Crystal  Symmetry  Method  Formation energy [eV per atom]
LiTaIrAl  F4̄3m, #216  HSE  -0.84
Ag₂Cu₇  P3̄1m, #162  r²SCAN  0.10
Mg₃Hg₂S₃Te₂  I4̄m2, #119  HSE  -0.87
Pb₃Hg₃S₄Te₂  P3m1, #156  GGA-PBEsol  -0.19